Computed values

Calculations on ordered Mg0.5Cd0.5AgScTe3 (space group P1, triclinic) with DFT-r2SCAN yield a formation energy of -0.79 eV atom⁻¹.